DFT results

InI (indium monoiodide) [Cmcm] by HSE06 with spin–orbit coupling → intrinsic σ/τ along the a axis at 900 K 0.0011 ×10¹⁸ per Ω m s, undoped conductivity σ along lattice vector b divided by scattering time τ at 900 K 0.00059 ×10¹⁸ per Ω m s, undoped electrical conductivity over relaxation time along the c axis at 900 K 0.0022 ×10¹⁸ per Ω m s
AuTeI [P21/c] by r²SCAN with spin–orbit coupling (remark: The undoped crystal's own electrons and holes change the coefficient by 10 μV/K or more up to 10¹⁸ per cm³ at 600 K and up to 10¹⁹ at 900 K, and the second set's often at heavier doping and lower temperature too. Those values hang on the gap, and on giving electrons and holes the same relaxation time. r2SCAN usually makes a gap too narrow. HSE06 gives these bands a gap of 1.15 eV) → undoped electrical conductivity over relaxation time at 600 K 0.0024 ×10¹⁸ per Ω m s, undoped electrical conductivity over relaxation time at 900 K 0.065 ×10¹⁸ per Ω m s